Computed values

| Crystal | Space group | Theory | Unit cell dimension a [Å] | Lattice constant c [Å] |
|---|---|---|---|---|
| Ge2Si3 | #160 | GGA-PBE | 3.949 | 48.35 |